First-principles data

We ran optB86b-vdW on 3R-molybdenum(IV) selenide (+1.5% strain applied along the [1-100] axis) and found that its mean atomic volume is 21 Å3/atom.

When ordered Cd<sub>0.8</sub>Hg<sub>0.2</sub>S (I-4m2) is calculated with SevenNet-l3i5 (machine-learned potential), the lowest Γ-point phonon frequency excluding acoustic modes (imaginary reported as negative) is 28.71 cm-1.

We ran r²SCAN on SnSi<sub>2</sub>Ge<sub>3</sub> (Cm) (biaxially strained by -2% in the (001) plane) and found that its theoretical lowest direct bandgap is 0.823 eV.

When TiNbRu<sub>2</sub> (P4/mmm) is calculated with HSE06, the lowest Γ-point phonon frequency excluding acoustic modes (imaginary reported as negative) is 121.2 cm-1.

We ran HSE06 on Mg<sub>2</sub>Be<sub>4</sub>S<sub>3</sub>Se<sub>3</sub> (P3m1) and found that its lowest Γ-point phonon frequency excluding acoustic modes (imaginary reported as negative) is 37.85 cm-1.

When wurtsalt ZnZrN<sub>2</sub> (at 5 GPa) is calculated with PBEsol, the mean atomic volume is 12 Å3/atom.

When MoCd<sub>4</sub> (Im-3m) is calculated with PBEsol (remark: without LO-TO splitting), the ω<sub>max</sub>(Γ) is 229 cm-1.

We ran PBEsol on YLaNi<sub>4</sub>Ga<sub>2</sub> (P-6m2) and found that its theoretical energy band gap is 0.0 eV.